At the PET-MAD-S 1.6 (machine-learned potential) level, ScAlF6 (R-3) shows a shear modulus (Hill average) of 37.25 GPa, a Young's modulus (Hill average) of 74.96 GPa, a highest zone-centre vibration of the computed cell of 663.0 cm⁻¹, an energy of mixing from AlF3 and ScF3 in the R-3c structure of -1.279 meV/atom, a Poisson's ratio (Hill average) of 0.006 and a longitudinal speed of sound in a polycrystal of 5.063 km/s. At the DFT-PBEsol level, Ba2AlTaO6 (Fm-3m) shows a mean electron effective mass of 0.84 m_e. According to PET-OMat-S (machine-learned potential), CoNiSn4 (R-3m) has a shear modulus (Hill average) of 31.93 GPa, a Young's modulus (Hill average) of 85.01 GPa, an elastic constant C11 of 122.8 GPa, an elastic constant C12 of 60.17 GPa, an elastic constant C13 of 67.51 GPa and an elastic constant C33 of 119.3 GPa. At the PBEsol+DMFT level, TaNb2CN2 (Cm) shows a largest lasting moment of a d shell in the paramagnet of 0.088 μB, a largest instantaneous moment of a d shell of 1.606 μB and a mass enhancement of the quasiparticles of 1.062. At the DFT-HSE06 level, AcAg2BSe4 (I222) shows a calculated band gap of 1.07 eV. At the DFT-PBEsol level, Ba2HfMnO6 (Fm-3m) (remark: not the ground state) shows a volume of 12.8 Å³/atom. According to revPBE0, SnBr2I2 (C2/c) (at 4.5 GPa) has a calculated band gap of 3.23 eV. At the DFT (LDA) level, Sr2NiCuSb2 (P-6m2) (+2.4% biaxial strain in the (0001) plane, other dimensions held) shows a density of states within about 0.2 eV of the Fermi level of 0.652 states/eV per atom, an energy relative to the unstrained cell of 14.98 meV/atom and a mean in-plane stress, positive in tension of 4.276 GPa. At the AM05 level, Ca3CuAl3Ge2 (P-62m) shows a calculated band gap of 0.00 eV. According to PET-OMat-S (machine-learned potential), Cs2TeS2 (Cmc2_1) has a shear modulus (Hill average) of 5.71 GPa, a Young's modulus (Hill average) of 14.86 GPa, a Poisson's ratio (Hill average) of 0.301, a longitudinal speed of sound in a polycrystal of 2.270 km/s, a transverse speed of sound in a polycrystal of 1.211 km/s and an elastic Debye temperature of 118.8 K. According to AM05, HfZr2Rh6Ga3 (Immm) has a density of states within about 0.4 eV of the Fermi level of 0.319 states/eV per atom. At the DFT-r2SCAN level, antiperovskite Mn4N (Pm-3m) (at 12 GPa) shows a density of states within about 0.2 eV of the Fermi level of 0.765 states/eV per atom, a spin polarisation near the Fermi level of 9.10 % and a largest spin moment on one atom of 3.789 μB. In the lab, Mn4N (ε, Pm-3m) at ambient pressure shows an ordered moment of 3.85 μB (for Mn, 77 K, Mn I site, neutron diffraction). According to DFT-PBEsol, YAlN2 (P3m1) has a volume of 14.1 Å³/atom. According to DFT-HSE06, GeSiO4 (Cmmm) (at 8 GPa) has a calculated smallest direct gap of 5.665 eV. At the DFT-r2SCAN level, CsRbK2Cl4 (P2/m) shows a lowest optical phonon at the zone centre (negative if imaginary) of 40.39 cm⁻¹, a mean electronic relative permittivity of 2.281 and a long-wavelength refractive index (mean over directions) of 1.510. At the DFT-PBEsol level, LaPtGe3 (I4mm) (+3% uniaxial strain along [001], other dimensions held) shows a calculated band gap of 0.00 eV.